Formula, Symmetry, System, Method, Result
ilmenite-type MnNiO3, -, transition: Curie, HSE06 fit to orders, mean-field Curie temperature by the fit to orders in HSE06 296 K; Curie-Weiss temperature by the fit to orders in HSE06 -225 K; magnon bandwidth by the fit to orders in HSE06 78 meV; spin-wave stiffness by the fit to orders in HSE06 554 meV Å²
CuF6V, "P-1, No. 2", transition: Curie, HSE06 fit to orders, mean-field Curie temperature by the fit to orders in HSE06 32 K; Curie-Weiss temperature by the fit to orders in HSE06 -31 K; magnon bandwidth by the fit to orders in HSE06 17 meV